Computed values

Cu₃AsSe₂S₂ in C2, monoclinic, hole-type charge carriers | r2SCAN + SOC (remark: The undoped crystal's own electrons and holes change the coefficient by 10 μV/K or more up to 10²¹ per cm³ at 300 K, up to 10²¹ at 600 K and up to 10²¹ at 900 K, and the second set's often at heavier doping and lower temperature too. Those values hang on the overlap, and on giving electrons and holes the same relaxation time. r2SCAN can close a real gap. HSE06 gives these bands a gap of 0.21 eV) | thermoelectric power (TEP) at 600 K with doping of 1e+18 per cubic centimetre 43 uV/K | thermoelectric power (TEP) at 600 K with doping of 1e+19 per cubic centimetre 44 uV/K | thermoelectric power (TEP) at 600 K with doping of 1e+20 per cubic centimetre 49 uV/K | thermoelectric power (TEP) at 600 K with doping of 1e+21 per cubic centimetre 69 uV/K
ScInSe2 in R3m, electrons | HSE06 + SOC | thermoelectric power (TEP) at 600 K with doping of 1e+18 per cubic centimetre -125 uV/K | thermoelectric power (TEP) at 600 K with doping of 1e+19 per cubic centimetre -405 uV/K | thermoelectric power (TEP) at 600 K with doping of 1e+20 per cubic centimetre -240 uV/K | thermoelectric power (TEP) at 600 K with doping of 1e+21 per cubic centimetre -105 uV/K
Sr₃W₂O₉ in C2/c, monoclinic, free carriers (electrons) | r2SCAN + SOC | thermoelectric power (TEP) at 600 K with doping of 1e+18 per cubic centimetre -643 uV/K | thermoelectric power (TEP) at 600 K with doping of 1e+19 per cubic centimetre -445 uV/K | thermoelectric power (TEP) at 600 K with doping of 1e+20 per cubic centimetre -256 uV/K | thermoelectric power (TEP) at 600 K with doping of 1e+21 per cubic centimetre -115 uV/K
CaAl2Te4 in P4/nbm, holes | HSE06 + SOC | thermoelectric power (TEP) at 600 K with doping of 1e+18 per cubic centimetre 613 uV/K | thermoelectric power (TEP) at 600 K with doping of 1e+19 per cubic centimetre 415 uV/K | thermoelectric power (TEP) at 600 K with doping of 1e+20 per cubic centimetre 222 uV/K | thermoelectric power (TEP) at 600 K with doping of 1e+21 per cubic centimetre 74 uV/K
LiNbO3-type MgSnO₃, hole-type charge carriers | HSE06 + SOC | thermoelectric power (TEP) at 600 K with doping of 1e+18 per cubic centimetre 844 uV/K | thermoelectric power (TEP) at 600 K with doping of 1e+19 per cubic centimetre 645 uV/K | thermoelectric power (TEP) at 600 K with doping of 1e+20 per cubic centimetre 447 uV/K | thermoelectric power (TEP) at 600 K with doping of 1e+21 per cubic centimetre 253 uV/K
MgBe₂S₃ in Cc, monoclinic, hole-type charge carriers | HSE06 + SOC | thermoelectric power (TEP) at 600 K with doping of 1e+18 per cubic centimetre 690 uV/K | thermoelectric power (TEP) at 600 K with doping of 1e+19 per cubic centimetre 492 uV/K | thermoelectric power (TEP) at 600 K with doping of 1e+20 per cubic centimetre 302 uV/K | thermoelectric power (TEP) at 600 K with doping of 1e+21 per cubic centimetre 139 uV/K
cubic CsSrCl₃, hole-type charge carriers | HSE06 + SOC | thermoelectric power (TEP) at 600 K with doping of 1e+18 per cubic centimetre 811 uV/K | thermoelectric power (TEP) at 600 K with doping of 1e+19 per cubic centimetre 612 uV/K | thermoelectric power (TEP) at 600 K with doping of 1e+20 per cubic centimetre 414 uV/K | thermoelectric power (TEP) at 600 K with doping of 1e+21 per cubic centimetre 217 uV/K
NbAs in I4₁md, tetragonal, free carriers (electrons) | HSE06 + SOC | thermoelectric power (TEP) at 600 K with doping of 1e+18 per cubic centimetre -1 uV/K | thermoelectric power (TEP) at 600 K with doping of 1e+19 per cubic centimetre -7 uV/K | thermoelectric power (TEP) at 600 K with doping of 1e+20 per cubic centimetre -58 uV/K | thermoelectric power (TEP) at 600 K with doping of 1e+21 per cubic centimetre -87 uV/K
Ca₃InAs₂N in Immm, orthorhombic, free carriers (electrons) | HSE06 + SOC | thermoelectric power (TEP) at 600 K with doping of 1e+18 per cubic centimetre -94 uV/K | thermoelectric power (TEP) at 600 K with doping of 1e+19 per cubic centimetre -114 uV/K | thermoelectric power (TEP) at 600 K with doping of 1e+20 per cubic centimetre -91 uV/K
Ca₃ZnO₄ in P4/mmm, tetragonal, hole-type charge carriers | r2SCAN + SOC | thermoelectric power (TEP) at 600 K with doping of 1e+18 per cubic centimetre 806 uV/K | thermoelectric power (TEP) at 600 K with doping of 1e+19 per cubic centimetre 608 uV/K | thermoelectric power (TEP) at 600 K with doping of 1e+20 per cubic centimetre 410 uV/K | thermoelectric power (TEP) at 600 K with doping of 1e+21 per cubic centimetre 213 uV/K
SmCuSn in P63mc, electrons | DFT-HSE06 | thermoelectric power (TEP) at 600 K with doping of 1e+18 per cubic centimetre -22 uV/K | thermoelectric power (TEP) at 600 K with doping of 1e+19 per cubic centimetre -22 uV/K | thermoelectric power (TEP) at 600 K with doping of 1e+20 per cubic centimetre -24 uV/K | thermoelectric power (TEP) at 600 K with doping of 1e+21 per cubic centimetre -28 uV/K
LaScMoO₆ in P312, trigonal, hole-type charge carriers | HSE06 + SOC | thermoelectric power (TEP) at 600 K with doping of 1e+18 per cubic centimetre 791 uV/K | thermoelectric power (TEP) at 600 K with doping of 1e+19 per cubic centimetre 593 uV/K | thermoelectric power (TEP) at 600 K with doping of 1e+20 per cubic centimetre 395 uV/K | thermoelectric power (TEP) at 600 K with doping of 1e+21 per cubic centimetre 201 uV/K
LaGeS₃ in P2₁/c, monoclinic, free carriers (electrons) | r2SCAN + SOC | thermoelectric power (TEP) at 600 K with doping of 1e+18 per cubic centimetre -686 uV/K | thermoelectric power (TEP) at 600 K with doping of 1e+19 per cubic centimetre -488 uV/K | thermoelectric power (TEP) at 600 K with doping of 1e+20 per cubic centimetre -294 uV/K | thermoelectric power (TEP) at 600 K with doping of 1e+21 per cubic centimetre -120 uV/K
cubic K2SiF6 in Fm-3m, electrons | HSE06 + SOC | thermoelectric power (TEP) at 600 K with doping of 1e+18 per cubic centimetre -509 uV/K | thermoelectric power (TEP) at 600 K with doping of 1e+19 per cubic centimetre -312 uV/K | thermoelectric power (TEP) at 600 K with doping of 1e+20 per cubic centimetre -135 uV/K
AlPS₄ in P222, orthorhombic, hole-type charge carriers | r2SCAN + SOC | thermoelectric power (TEP) at 600 K with doping of 1e+18 per cubic centimetre 664 uV/K | thermoelectric power (TEP) at 600 K with doping of 1e+19 per cubic centimetre 466 uV/K | thermoelectric power (TEP) at 600 K with doping of 1e+20 per cubic centimetre 272 uV/K | thermoelectric power (TEP) at 600 K with doping of 1e+21 per cubic centimetre 103 uV/K
gamma0-Li₂MgSiO₄, free carriers (electrons) | r2SCAN + SOC | thermoelectric power (TEP) at 600 K with doping of 1e+18 per cubic centimetre -497 uV/K | thermoelectric power (TEP) at 600 K with doping of 1e+19 per cubic centimetre -302 uV/K | thermoelectric power (TEP) at 600 K with doping of 1e+20 per cubic centimetre -127 uV/K
KGaH2 in Cmcm, holes | HSE06 + SOC | thermoelectric power (TEP) at 600 K with doping of 1e+18 per cubic centimetre 680 uV/K | thermoelectric power (TEP) at 600 K with doping of 1e+19 per cubic centimetre 481 uV/K | thermoelectric power (TEP) at 600 K with doping of 1e+20 per cubic centimetre 281 uV/K | thermoelectric power (TEP) at 600 K with doping of 1e+21 per cubic centimetre 69 uV/K
CeSiO4 in I41/amd, holes | r2SCAN + SOC | thermoelectric power (TEP) at 600 K with doping of 1e+18 per cubic centimetre 819 uV/K | thermoelectric power (TEP) at 600 K with doping of 1e+19 per cubic centimetre 621 uV/K | thermoelectric power (TEP) at 600 K with doping of 1e+20 per cubic centimetre 422 uV/K | thermoelectric power (TEP) at 600 K with doping of 1e+21 per cubic centimetre 226 uV/K
Ca5SnS6 in C2/m, electrons | r2SCAN + SOC | thermoelectric power (TEP) at 600 K with doping of 1e+18 per cubic centimetre -601 uV/K | thermoelectric power (TEP) at 600 K with doping of 1e+19 per cubic centimetre -403 uV/K | thermoelectric power (TEP) at 600 K with doping of 1e+20 per cubic centimetre -212 uV/K | thermoelectric power (TEP) at 600 K with doping of 1e+21 per cubic centimetre -62 uV/K
Cd3ZnS4 in P-43m, electrons | HSE06 + SOC | thermoelectric power (TEP) at 600 K with doping of 1e+18 per cubic centimetre -364 uV/K | thermoelectric power (TEP) at 600 K with doping of 1e+19 per cubic centimetre -179 uV/K | thermoelectric power (TEP) at 600 K with doping of 1e+20 per cubic centimetre -56 uV/K
beta-BaB₄O₇, hole-type charge carriers | r2SCAN + SOC | thermoelectric power (TEP) at 600 K with doping of 1e+18 per cubic centimetre 782 uV/K | thermoelectric power (TEP) at 600 K with doping of 1e+19 per cubic centimetre 584 uV/K | thermoelectric power (TEP) at 600 K with doping of 1e+20 per cubic centimetre 385 uV/K | thermoelectric power (TEP) at 600 K with doping of 1e+21 per cubic centimetre 184 uV/K
Sc₂Rh₅AlB₂ in P4/mbm, tetragonal, free carriers (electrons) | r2SCAN + SOC (remark: The undoped crystal's own electrons and holes change the coefficient by 10 μV/K or more up to 10²¹ per cm³ at 300 K, up to 10²¹ at 600 K and up to 10²¹ at 900 K, and the second set's often at heavier doping and lower temperature too. Those values, of which some even have their sign reversed, hang on the overlap, and on giving electrons and holes the same relaxation time. r2SCAN can close a real gap. HSE06 gives these bands no gap) | thermoelectric power (TEP) at 600 K with doping of 1e+18 per cubic centimetre 34 uV/K | thermoelectric power (TEP) at 600 K with doping of 1e+19 per cubic centimetre 34 uV/K | thermoelectric power (TEP) at 600 K with doping of 1e+20 per cubic centimetre 34 uV/K | thermoelectric power (TEP) at 600 K with doping of 1e+21 per cubic centimetre 26 uV/K
YAlC in Cmcm, orthorhombic, hole-type charge carriers | r2SCAN + SOC (remark: The undoped crystal's own electrons and holes change the coefficient by 10 μV/K or more up to 10²¹ per cm³ at 300 K, up to 10²¹ at 600 K and up to 10²¹ at 900 K, and the second set's often at heavier doping and lower temperature too. Those values, of which some even have their sign reversed, hang on the overlap, and on giving electrons and holes the same relaxation time. r2SCAN can close a real gap. HSE06 gives these bands no gap) | thermoelectric power (TEP) at 600 K with doping of 1e+18 per cubic centimetre -15 uV/K | thermoelectric power (TEP) at 600 K with doping of 1e+19 per cubic centimetre -15 uV/K | thermoelectric power (TEP) at 600 K with doping of 1e+20 per cubic centimetre -15 uV/K | thermoelectric power (TEP) at 600 K with doping of 1e+21 per cubic centimetre -3 uV/K
cubic Sc2O3 in Ia-3, electrons | HSE06 + SOC | thermoelectric power (TEP) at 600 K with doping of 1e+18 per cubic centimetre -592 uV/K | thermoelectric power (TEP) at 600 K with doping of 1e+19 per cubic centimetre -395 uV/K | thermoelectric power (TEP) at 600 K with doping of 1e+20 per cubic centimetre -205 uV/K | thermoelectric power (TEP) at 600 K with doping of 1e+21 per cubic centimetre -63 uV/K
K2U2O7 in P21/c, electrons | HSE06 + SOC | thermoelectric power (TEP) at 600 K with doping of 1e+18 per cubic centimetre -676 uV/K | thermoelectric power (TEP) at 600 K with doping of 1e+19 per cubic centimetre -478 uV/K | thermoelectric power (TEP) at 600 K with doping of 1e+20 per cubic centimetre -281 uV/K | thermoelectric power (TEP) at 600 K with doping of 1e+21 per cubic centimetre -95 uV/K
CuAlGeS₄ in I4̄, tetragonal, free carriers (electrons) | HSE06 + SOC | thermoelectric power (TEP) at 600 K with doping of 1e+18 per cubic centimetre -600 uV/K | thermoelectric power (TEP) at 600 K with doping of 1e+19 per cubic centimetre -404 uV/K | thermoelectric power (TEP) at 600 K with doping of 1e+20 per cubic centimetre -226 uV/K | thermoelectric power (TEP) at 600 K with doping of 1e+21 per cubic centimetre -106 uV/K
AgSbF₆ in Ia3̄, cubic, hole-type charge carriers | HSE06 + SOC (remark: The holes are so heavy that they may hop rather than move in bands, which the calculation assumes) | thermoelectric power (TEP) at 600 K with doping of 1e+18 per cubic centimetre 827 uV/K | thermoelectric power (TEP) at 600 K with doping of 1e+19 per cubic centimetre 628 uV/K | thermoelectric power (TEP) at 600 K with doping of 1e+20 per cubic centimetre 430 uV/K | thermoelectric power (TEP) at 600 K with doping of 1e+21 per cubic centimetre 231 uV/K
Ag₃(SeO₄)F in P4̄3m, cubic, free carriers (electrons) | HSE06 + SOC | thermoelectric power (TEP) at 600 K with doping of 1e+18 per cubic centimetre -455 uV/K | thermoelectric power (TEP) at 600 K with doping of 1e+19 per cubic centimetre -261 uV/K | thermoelectric power (TEP) at 600 K with doping of 1e+20 per cubic centimetre -98 uV/K
SrTi(BO₃)₂ in R3̄, rhombohedral, free carriers (electrons) | r2SCAN + SOC | thermoelectric power (TEP) at 600 K with doping of 1e+18 per cubic centimetre -808 uV/K | thermoelectric power (TEP) at 600 K with doping of 1e+19 per cubic centimetre -609 uV/K | thermoelectric power (TEP) at 600 K with doping of 1e+20 per cubic centimetre -412 uV/K | thermoelectric power (TEP) at 600 K with doping of 1e+21 per cubic centimetre -226 uV/K
hexagonal WC, hole-type charge carriers | HSE06 + SOC | thermoelectric power (TEP) at 600 K with doping of 1e+18 per cubic centimetre 7 uV/K | thermoelectric power (TEP) at 600 K with doping of 1e+19 per cubic centimetre 7 uV/K | thermoelectric power (TEP) at 600 K with doping of 1e+20 per cubic centimetre 8 uV/K | thermoelectric power (TEP) at 600 K with doping of 1e+21 per cubic centimetre 20 uV/K
SrGe(PO4)2 in C2/m, holes | r2SCAN + SOC | thermoelectric power (TEP) at 600 K with doping of 1e+18 per cubic centimetre 749 uV/K | thermoelectric power (TEP) at 600 K with doping of 1e+19 per cubic centimetre 551 uV/K | thermoelectric power (TEP) at 600 K with doping of 1e+20 per cubic centimetre 353 uV/K | thermoelectric power (TEP) at 600 K with doping of 1e+21 per cubic centimetre 161 uV/K
SrPtGe₃ in I4mm, tetragonal, hole-type charge carriers | HSE06 + SOC | thermoelectric power (TEP) at 600 K with doping of 1e+18 per cubic centimetre -6 uV/K | thermoelectric power (TEP) at 600 K with doping of 1e+19 per cubic centimetre -6 uV/K | thermoelectric power (TEP) at 600 K with doping of 1e+20 per cubic centimetre -6 uV/K | thermoelectric power (TEP) at 600 K with doping of 1e+21 per cubic centimetre -5 uV/K